{"formula": "a-InGaZnO4 (cooling rate 270 K/ps)", "case": "Zn atom (bonded to 4 O; 1.78 Å from the defect) at an O vacancy holding one H (charge +1; as H on metal; the missing O was bonded to 1 In and 2 Zn; nearest metals Zn at 1.8 Å, In at 2.2 Å, Zn at 2.3 Å, In at 2.8 Å and Ga at 3.1 Å)", "xc": "r²SCAN", "remark": "not checked against measurements; a learned potential made the glass; includes a lasting rearrangement of the glass; without the cell's charged background, about 0.2 eV higher per unit of positive charge; with the core hole its sign may differ", "initial-state zinc 1s core-electron binding energy minus its mean value in the film without defects [eV]": 0.45, "initial-state chemical shift of the Zn 1s XPS binding energy from the same atom's defect-free value [eV]": 0.23}